First-principles data

Formula & Space group & Theory & Remark & Enthalpy of formation [eV/atom] \\
\hline
CrRu₂Rh₆ & C2/m & LDA & doubtful: it includes the strain energy of another functional's geometry & -0.01 \\
Hf₄NbC₃N₂ & R-3m & SevenNet-0 (machine-learned potential) & - & -1.29 \\
CoPtNi₂Ag₄ & I4mm & r²SCAN & - & 0.27 \\
Li₂BeSiTe₄ & P1 & r²SCAN & doubtful: it includes the strain energy of another functional's geometry & -0.51 \\
CuPdNi2Al2 & Amm2 & LDA & doubtful: it includes the strain energy of another functional's geometry & -0.48 \\
NbCo₃B₂ & P6/mmm & r²SCAN & - & -0.33 \\
Pb2Ga2O5 & Immm & SOGGA & - & -1.23 \\
Zr₂IrGa₃ & R-3m & GGA-PBEsol & - & -0.68 \\
Ir₇Pd₂ & P-62m & r²SCAN & - & 0.25 \\
MnGaB & Cmmm & r2SCAN+rVV10 & - & -0.23 \\
Pb₄SiGe₃ & Pmm2 & GGA-PBEsol & - & 0.26 \\
NaAs₄N₃O₆ & P6/mmm & HSE06+D3(BJ) & doubtful: it includes the strain energy of another functional's geometry & -0.88 \\
MnCo2Pt5 & Cmmm & GGA-PBEsol & - & -0.12 \\
Ta₂NbGe₃C₆ & P3m1 & MACE-MPA-0 (machine-learned potential) & - & 0.23 \\
C₁₂H₂₄N₂Te₂ & P-1 & r2SCAN+D4 & doubtful: it includes the strain energy of another functional's geometry & -0.12 \\
HfWNbC₃ & P3m1 & mBEEF & - & -0.47 \\